Simulation summary

| formula | case | theory | remark | mean reaction energy (from zero up to this coverage) [eV] |
|---|---|---|---|---|
| 22.4 H/nm² adsorbed on the initially bare 4H-SiC (11-20) surface | reaction H(g) → H(surface), lateral cell area of 1.07 nm² | r2SCAN+rVV10 | this method missed its lab check on metals; a rebuilt layer, which a real surface needn't reach | -3.16 |